{"formula": "Ag3F5", "sg": "C2/m", "xc": "DFT-r2SCAN", "remark": "has imaginary modes; may be too low, without LO-TO splitting", "highest phonon frequency [cm-1]": 478}
{"formula": "SiOF2", "sg": "P2_1", "xc": "r2SCAN+rVV10", "highest phonon frequency [cm-1]": 1249, "highest longitudinal phonon frequency at gamma [cm-1]": 1249, "mean phonon frequency [cm-1]": 463, "Debye temperature of the mean phonon frequency [K]": 888, "widest phonon gap [cm-1]": 104, "zero point energy [meV/atom]": 86.1}
{"formula": "cobalt(III) phosphate (CoPO4)", "sg": "C222_1", "xc": "r2SCAN+U", "highest phonon frequency [cm-1]": 1145, "highest longitudinal phonon frequency at gamma [cm-1]": 1135, "mean phonon frequency [cm-1]": 474, "Debye temperature of the mean phonon frequency [K]": 910, "widest phonon gap [cm-1]": 274, "zero point energy [meV/atom]": 88.2}
{"formula": "SnMgAsP", "sg": "I2_12_12_1", "xc": "r2SCAN+rVV10", "highest phonon frequency [cm-1]": 373, "highest longitudinal phonon frequency at gamma [cm-1]": 373, "mean phonon frequency [cm-1]": 204, "Debye temperature of the mean phonon frequency [K]": 391, "widest phonon gap [cm-1]": 18, "zero point energy [meV/atom]": 37.9}
{"formula": "TbNaCs2Cl6", "sg": "Fm-3m", "xc": "r2SCAN+rVV10", "highest phonon frequency [cm-1]": 305, "mean phonon frequency [cm-1]": 122, "Debye temperature of the mean phonon frequency [K]": 234, "widest phonon gap [cm-1]": 49, "zero point energy [meV/atom]": 22.7, "isochoric specific heat at 298 K [J/(g K)]": 0.363}
{"formula": "Ni2ZnAgF8", "sg": "C2/m", "xc": "r2SCAN+U", "highest phonon frequency [cm-1]": 548, "highest longitudinal phonon frequency at gamma [cm-1]": 548, "mean phonon frequency [cm-1]": 258, "Debye temperature of the mean phonon frequency [K]": 496, "widest phonon gap [cm-1]": 0, "zero point energy [meV/atom]": 48.1}
{"formula": "alpha-aluminum fluoride", "xc": "DFT-r2SCAN", "highest phonon frequency [cm-1]": 805, "highest longitudinal phonon frequency at gamma [cm-1]": 805, "mean phonon frequency [cm-1]": 388, "Debye temperature of the mean phonon frequency [K]": 745, "widest phonon gap [cm-1]": 0, "zero point energy [meV/atom]": 72.2}
{"formula": "Bi4O9B2", "sg": "P2_1/c", "xc": "DFT-r2SCAN", "highest phonon frequency [cm-1]": 1330, "highest longitudinal phonon frequency at gamma [cm-1]": 1330, "mean phonon frequency [cm-1]": 394, "Debye temperature of the mean phonon frequency [K]": 755, "widest phonon gap [cm-1]": 259, "zero point energy [meV/atom]": 73.2}
{"formula": "AgTmSe2", "sg": "P2_12_12_1", "xc": "DFT-r2SCAN", "highest phonon frequency [cm-1]": 208, "highest longitudinal phonon frequency at gamma [cm-1]": 208, "mean phonon frequency [cm-1]": 111, "Debye temperature of the mean phonon frequency [K]": 214, "widest phonon gap [cm-1]": 0, "zero point energy [meV/atom]": 20.7}
{"formula": "BaAs2O6", "sg": "P63/mcm", "xc": "DFT-r2SCAN", "highest phonon frequency [cm-1]": 772, "highest longitudinal phonon frequency at gamma [cm-1]": 772, "mean phonon frequency [cm-1]": 413, "Debye temperature of the mean phonon frequency [K]": 791, "widest phonon gap [cm-1]": 12, "zero point energy [meV/atom]": 76.7}
{"formula": "Cu2Bi3Sb3O14", "sg": "R-3m", "xc": "DFT-r2SCAN", "remark": "has imaginary modes; may be too low, without LO-TO splitting", "highest phonon frequency [cm-1]": 790}
{"formula": "Ba2SiSe4", "sg": "P2_1/m", "xc": "r2SCAN+rVV10", "highest phonon frequency [cm-1]": 451, "highest longitudinal phonon frequency at gamma [cm-1]": 450, "mean phonon frequency [cm-1]": 149, "Debye temperature of the mean phonon frequency [K]": 287, "widest phonon gap [cm-1]": 173, "zero point energy [meV/atom]": 27.8}
{"formula": "ordered Mg0.5Zn0.5S", "sg": "P-4m2", "xc": "DFT-r2SCAN", "highest phonon frequency [cm-1]": 424, "highest longitudinal phonon frequency at gamma [cm-1]": 423, "mean phonon frequency [cm-1]": 231, "Debye temperature of the mean phonon frequency [K]": 444, "widest phonon gap [cm-1]": 17, "zero point energy [meV/atom]": 43.0}
{"formula": "Pr3Sb5O12", "sg": "I-43m", "xc": "DFT-r2SCAN", "highest phonon frequency [cm-1]": 704, "highest longitudinal phonon frequency at gamma [cm-1]": 692, "mean phonon frequency [cm-1]": 297, "Debye temperature of the mean phonon frequency [K]": 570, "widest phonon gap [cm-1]": 23, "zero point energy [meV/atom]": 55.2}
{"formula": "Zn2MgSe3", "sg": "Cc", "xc": "DFT-r2SCAN", "highest phonon frequency [cm-1]": 316, "highest longitudinal phonon frequency at gamma [cm-1]": 316, "mean phonon frequency [cm-1]": 166, "Debye temperature of the mean phonon frequency [K]": 319, "widest phonon gap [cm-1]": 52, "zero point energy [meV/atom]": 30.9}
{"formula": "bismuth pentafluoride (BiF5)", "sg": "I4/m", "xc": "r2SCAN+rVV10", "highest phonon frequency [cm-1]": 627, "highest longitudinal phonon frequency at gamma [cm-1]": 627, "mean phonon frequency [cm-1]": 263, "Debye temperature of the mean phonon frequency [K]": 505, "widest phonon gap [cm-1]": 190, "zero point energy [meV/atom]": 48.9}